| compound | symmetry | theory | calculated band gap [eV] |
|---|---|---|---|
| La₂NiZnO₆ | R3̄ | HSE06 | 2.26 |